Computed values

| compound | symmetry | system | functional | remark | result |
|---|---|---|---|---|---|
| HfCu2P2 | P-3m1, no. 164 | - | optB88-vdW | - | cell volume per atom 15.5 A^3/atom |
| KClF2 | R-3m | - | DFT-LDA | - | mean electronic dielectric constant ε_∞ 2.112; polarization-averaged long-wavelength refractive index 1.453; optical birefringence (extraordinary minus ordinary) 0.264 |
| BaGeAs2O8 | C2/m, no. 12 | (001) biaxial strain, ε = -2% | rMS-RPBEl | - | calculated bandgap energy 3.32 eV |
| InCu2Ca2 | Immm, no. 71 | - | PET-OMat-S (machine-learned potential) | - | lowest optical-branch frequency at the BZ center (negative for an imaginary mode) 77.31 1/cm |
| Al4CdAs4S | R3m, no. 160 | (10-10) biaxial strain, ε = -0.5% | r2SCAN0 | - | calculated bandgap energy 3.07 eV |
| SnGaAlMgAs4 | I-4, no. 82 | at 2 GPa | N12 | without LO-TO splitting | highest-frequency Γ mode without LO–TO splitting 349 1/cm |
| Rh6MoW | P-6m2, no. 187 | - | HSE06 hybrid DFT | - | electronic density of states near the Fermi level (within about 0.2 eV) 0.643 states/eV per atom |
| AuKRbSb | P21/m, no. 11 | in the RbKAuAs lattice | DFT (PBEsol) | doubtful | mean electronic dielectric constant ε_∞ 8.465; polarization-averaged long-wavelength refractive index 2.909 |
| TaNS | C2/m | - | DFT (PBEsol) | doubtful: it relaxed to a cell whose proportions differ from the given one's by over 8%; without LO-TO splitting | highest-frequency Γ mode without LO–TO splitting 845 1/cm |
| Mg2C | Fm-3m | +2.25% biaxial strain in the (110) plane, other dimensions held | DFT (PBEsol) | - | calculated bandgap energy 0.61 eV |
| NaK2RbCl4 | P2/m, no. 10 | - | PET-MAD-S 1.6 (machine-learned potential) | - | formation energy per atom -2.18 eV atom⁻¹ |
| In6P3AsSb2 | P3m1, no. 156 | -0.5% [1-100] uniaxial strain | SG4 | without LO-TO splitting | highest-frequency Γ mode without LO–TO splitting 310 1/cm |
| BiLi2NaCl6 | R3, no. 146 | in the NaLi2BiBr6 lattice | HSE06 hybrid DFT | - | calculated bandgap energy 5.00 eV |
| Sn8AuAg | C222, no. 21 | - | vdW-DF-cx | - | electronic density of states near the Fermi level (within about 0.2 eV) 0.464 states/eV per atom |
| MoNaCs2F6 | Fm-3m, no. 225 | - | DFT-LDA | - | cell volume per atom 15.8 A^3/atom |
| ZnAuNi2 | C2/m, no. 12 | - | r2SCAN meta-GGA | - | electronic density of states near the Fermi level (within about 0.4 eV) 0.726 states/eV per atom; spin polarization P close to the Fermi level -56.88 %; highest spin moment of any atom 0.393 μ_B |